Within HSE06 (partly with r2SCAN force constants) + T-matrix and Boltzmann transport, Y on In's site in zinc-blende InP (F-43m) (neutral, 1e20 defects/cm³) (remark: the same calculation in r2SCAN missed its lab check) is found to have a mean phonon-defect scattering rate from the force-constant change alone (0.5 THz) of 0.092 ns⁻¹, a mean phonon-defect scattering rate from the force-constant change alone (1 THz) of 2.3 ns⁻¹, a mean phonon-defect scattering rate from the force-constant change alone (1.5 THz) of 34 ns⁻¹, a mean phonon-defect scattering rate from the force-constant change alone (2 THz) of 49 ns⁻¹ and a mean phonon-defect scattering rate from the force-constant change alone (3 THz) of 16 ns⁻¹.
The In(Si) defect in 3C-SiC (F-43m) (charge -1, no free-carrier scattering, 1e20 defects/cm³) was studied in r2SCAN + T-matrix and Boltzmann transport (remark: this method missed its lab check on dopants that give free carriers; the defect's scattering is probably a little low), where its mean phonon-defect scattering rate from the force-constant change alone (2 THz) equals 0.027 ns⁻¹, its mean phonon-defect scattering rate from the force-constant change alone (3 THz) equals 0.15 ns⁻¹, its mean phonon-defect scattering rate from the force-constant change alone (4 THz) equals 0.68 ns⁻¹, its mean phonon-defect scattering rate from the force-constant change alone (6 THz) equals 11 ns⁻¹, its mean phonon-defect scattering rate from the force-constant change alone (8 THz) equals 89 ns⁻¹ and its mean phonon-defect scattering rate from the force-constant change alone (12 THz) equals 38 ns⁻¹.
Within r2SCAN + T-matrix and Boltzmann transport, V on Al's site in wurtzite AlN (P63mc) (charge +2, no free-carrier scattering, 1e20 defects/cm³) (remark: this method missed its lab check on dopants that give free carriers; the defect's scattering is probably a little low) is found to have a mean phonon-defect scattering rate from the force-constant change alone (2 THz) of 0.15 ns⁻¹, a mean phonon-defect scattering rate from the force-constant change alone (3 THz) of 0.72 ns⁻¹, a mean phonon-defect scattering rate from the force-constant change alone (4 THz) of 2.1 ns⁻¹, a mean phonon-defect scattering rate from the force-constant change alone (6 THz) of 9.9 ns⁻¹, a mean phonon-defect scattering rate from the force-constant change alone (8 THz) of 44 ns⁻¹ and a mean phonon-defect scattering rate from the force-constant change alone (12 THz) of 80 ns⁻¹.
The Ni(Al) defect in sapphire (Al2O3) (charge -1, 2 unpaired electrons, no free-carrier scattering, 1e20 defects/cm³) was studied in HSE06 (partly with r2SCAN force constants) + T-matrix and Boltzmann transport (remark: the same calculation in r2SCAN missed its lab check on dopants that give free carriers; the defect's scattering is probably a little low; leaves out scattering by the defect's spin or reorientation), where its mean phonon-defect scattering rate from the force-constant change alone (2 THz) equals 0.064 ns⁻¹, its mean phonon-defect scattering rate from the force-constant change alone (3 THz) equals 0.33 ns⁻¹, its mean phonon-defect scattering rate from the force-constant change alone (4 THz) equals 1.2 ns⁻¹, its mean phonon-defect scattering rate from the force-constant change alone (6 THz) equals 8.6 ns⁻¹, its mean phonon-defect scattering rate from the force-constant change alone (8 THz) equals 25 ns⁻¹ and its mean phonon-defect scattering rate from the force-constant change alone (12 THz) equals 71 ns⁻¹.